Computed values

Task: estimate the r²SCAN+rVV10 result for orthorhombic MgTe2O5(010) on a hexagonal InN(10-10) substrate.
Answer: work of separation 1.67 J/m², shortest distance across 2.05 Å and interface dipole 0.412 eV

Task: estimate the r²SCAN result for La3Mg7Ga4 [C2/m].
Answer: magnetic moment 0.00 μB per atom

Task: estimate the r²SCAN+rVV10 result for face-centered cubic Ag(110) on a monoclinic Ga2O3(100) substrate.
Answer: shortest distance across 2.41 Å and interface dipole 0.0236 eV

Task: estimate the r²SCAN+rVV10 with HSE06 band edges result for a tetragonal WSi2(110) contact on monoclinic LaNbO4(010) (remark: this method failed a lab check: a barrier's change between two metals on one substrate).
Answer: electron barrier 0.647 eV and hole barrier 4.61 eV